Computed values

At the HSE06 on r²SCAN geometries level, Ge (Fd-3m) (in shear on (111) along [-1-12], other stresses relaxed) (remark: past the first instability in r2SCAN; on a coarse k-mesh that may miss the band edges) shows a band gap at the r2SCAN maximum stress of 0.00 eV.
At the r²SCAN+rVV10 level, cleavage on the (0001) plane of WSe2 (P63/mmc) (2H polytype, cut between atomic planes 3.25 Å apart, with Se outermost on both sides) (remark: on a k-mesh that may miss the band edges) shows a calculated electronic band gap (cleaved without relaxation, surfaces far apart) of 1.25 eV.
According to dielectric-dependent range-separated hybrid r²SCAN, free-standing monolayer 1T-ZrSe2 has a calculated energy gap of 1.82 eV.
According to r²SCAN, AlAs (F4̄3m, No. 216) (shear plane (111), shear direction [11̄0], remaining stresses zero) (remark: on a coarse k-mesh that may miss the band edges) has a band gap at the r2SCAN maximum stress of 0.00 eV.
At the r²SCAN level, cleavage along the (111) plane of ZnS (F4̄3m, No. 216) (cleavage between adjacent Zn and S planes spaced 2.34 Å apart) (remark: on a k-mesh that may miss the band edges) shows a calculated bandgap at a rigid opening displacement of 1.4 Å of 0.00 eV, a calculated bandgap at a rigid opening displacement of 1.9 Å of 0.00 eV, a calculated bandgap at a rigid opening displacement of 2.6 Å of 0.00 eV and a calculated bandgap at a rigid opening displacement of 3.6 Å of 0.00 eV.
According to HSE, the (111)[1-10] symmetric tilt grain boundary in rutile TiO2 (remark: from thin grains and few k-points, so it can be tenths of an eV off; the two grains' band edges are offset, which narrows the gap; may depend on the cell's size) has a calculated band-gap energy of 3.33 eV, a highest occupied level relative to the bulk valence band maximum of -0.14 eV and a lowest empty level relative to the bulk CBM of 0.08 eV.
At the HSE06 on r²SCAN geometries level, AlN (P6₃mc, No. 186) (wurtzite, (0001)[11̄00] shear at a fixed hydrostatic pressure of 4 GPa, other stress components relaxed, stress and strain relative to the hydrostatic state) (remark: on a coarse k-mesh that may miss the band edges) shows a band gap at the r2SCAN maximum stress of 4.69 eV.
At the r²SCAN level, C (Fd3̄m, No. 227) ([110] tensile deformation with full transverse and shear relaxation) (remark: on a k-mesh that may miss the band edges; past the first instability in r2SCAN) shows a calculated bandgap under a tensile strain of 20% of 0.41 eV, a calculated bandgap under a tensile strain of 22.5% of 0.00 eV, a calculated bandgap under a tensile strain of 25% of 0.00 eV, a calculated bandgap under a tensile strain of 27.5% of 0.00 eV and a calculated bandgap under a tensile strain of 30% of 0.00 eV.